Simulation summary

formula, space group, functional, surface energy [J m⁻²]
HgSnAs2(001), No. 122, r2SCAN+rVV10, 0.61